[DFT-r2SCAN] Ag6InBi (space group P-6m2): interband ε2 (3 eV) = 8.3, interband ε2 (5 eV) = 3.9
[DFT-r2SCAN] ZrPdSb (space group Pnma): interband ε2 (3 eV) = 16, interband ε2 (5 eV) = 8.9
[DFT-r2SCAN] SrLaPd2In4 (space group Amm2): interband ε2 (0.5 eV) = 65, interband ε2 (0.75 eV) = 39, interband ε2 (1 eV) = 27, interband ε2 (1.25 eV) = 26, interband ε2 (1.5 eV) = 21, interband ε2 (2 eV) = 20
[DFT-r2SCAN] Hf5MnRh4 (space group P4/mmm): interband ε2 (3 eV) = 13, interband ε2 (5 eV) = 13
[DFT-r2SCAN] YMgPt2P2 (space group P63/mmc): interband ε2 (3 eV) = 6.8, interband ε2 (5 eV) = 6.6
[DFT-r2SCAN] La2ScIr4Ge3 (space group P-4m2): interband ε2 (3 eV) = 16, interband ε2 (5 eV) = 11
[DFT-r2SCAN] LaYAu2Ga2 (space group P-3m1): interband ε2 (0.5 eV) = 20, interband ε2 (0.75 eV) = 33, interband ε2 (1 eV) = 37, interband ε2 (1.25 eV) = 30, interband ε2 (1.5 eV) = 22, interband ε2 (2 eV) = 16
[r²SCAN+rVV10] AuGe2Te2 (space group C2/c): interband ε2 (3 eV) = 17, interband ε2 (5 eV) = 8.0
[DFT-r2SCAN] iron monoaluminide (FeAl) (space group P4/mmm): interband ε2 (3 eV) = 11, interband ε2 (5 eV) = 9.0
[DFT-r2SCAN] La2PtAuGe4 (space group Amm2): interband ε2 (0.5 eV) = 79, interband ε2 (0.75 eV) = 56, interband ε2 (1 eV) = 39, interband ε2 (1.25 eV) = 26, interband ε2 (1.5 eV) = 20, interband ε2 (2 eV) = 17
[DFT-r2SCAN] Pd14AlSn (space group P4/mmm): interband ε2 (3 eV) = 10, interband ε2 (5 eV) = 5.2
[DFT-r2SCAN] V6RuIr (space group Amm2): interband ε2 (0.5 eV) = 70, interband ε2 (0.75 eV) = 78, interband ε2 (1 eV) = 61, interband ε2 (1.25 eV) = 52, interband ε2 (1.5 eV) = 43, interband ε2 (2 eV) = 34
[DFT-r2SCAN] SrAl2H2 (space group P-3m1): interband ε2 (0.5 eV) = 0.16, interband ε2 (0.75 eV) = 0.00, interband ε2 (1 eV) = 1.3, interband ε2 (1.25 eV) = 11, interband ε2 (1.5 eV) = 19, interband ε2 (2 eV) = 13
[DFT-r2SCAN] Sc4Pd7Ge6 (space group Im-3m): interband ε2 (0.5 eV) = 81, interband ε2 (0.75 eV) = 58, interband ε2 (1 eV) = 31, interband ε2 (1.25 eV) = 28, interband ε2 (1.5 eV) = 31, interband ε2 (2 eV) = 15
[DFT-r2SCAN] Sc4Ru2Zn (space group R-3m): interband ε2 (3 eV) = 16, interband ε2 (5 eV) = 10
[DFT-r2SCAN] VNi2P2 (space group P-3m1): interband ε2 (0.5 eV) = 52, interband ε2 (0.75 eV) = 32, interband ε2 (1 eV) = 30, interband ε2 (1.25 eV) = 27, interband ε2 (1.5 eV) = 21, interband ε2 (2 eV) = 18